First-principles data

Calculations on YBiTe3 (R3m) (scheme: MBD-FI, parts: layers) with HSE06 without dispersion (on r²SCAN+D4's structures) yield an exfoliation energy (HSE06, no vdW correction) of 5.2 meV/Å².